Computed values

| compound | case | functional | remark | equilibrium charge state for EF = E_VBM of a-InGaZnO₄ [e] | q at EF = E_CBM of amorphous InGaZnO₄ [e] |
|---|---|---|---|---|---|
| an O vacancy with 2 N in place of 2 O beside it near the interface of amorphous SiO2 on amorphous InGaZnO4 (model 2) | 1.2 Å into the amorphous InGaZnO4 from interface 1 | HISS | one site in one model; shallow levels aren't counted; includes a wider rearrangement of the stack | 3 | 0.00 |
| substitutional N on an O site with added F near the amorphous Al₂O₃/amorphous InGaZnO₄ interface | d_int = 6.5 Å (in a-InGaZnO₄, from interface #1) | r2SCAN meta-GGA | one site in one model; shallow levels aren't counted; includes a wider rearrangement of the stack; its depth differs with its charge | 4 | -2 |